Calculated properties

formula & symmetry & method & wavelength of the reflectance dip [nm] & reflectance R(λ$_{dip}$) [%] \\
\hline
Y$_{4}$Pd$_{2}$In$_{5}$ & P2/m, No. 10 & r²SCAN & 410 & 46 \\